DFT-LDA run on tetragonal TaCoNi2Al4 in P4/mmm (remark: doubtful: it includes the strain energy of another functional's geometry) finished: enthalpy of formation = -0.45 eV per atom
r²SCAN run on cubic NbNi2 in Fd-3m, -1.6% equibiaxial strain in (001) finished: ρ = 9.297 g/cm³, average nearest-neighbor distance = 2.479 angstrom, d_min(Ni–first shell) = 2.341 angstrom, longest Ni bond length in the first coordination shell = 2.382 angstrom, out-of-plane strain ε_⊥ for the (001) orientation = 1.797 %
DFT-LDA run on orthorhombic CaMn2O3 in Cmmm, keeping the CaCu2O3 lattice finished: magnetic moment per atom = 1.16 μ_B/atom
GGA-PBEsol run on tetragonal Y2CoCu in P4/mmm (remark: not the ground state) finished: bulk modulus B = 83 GPa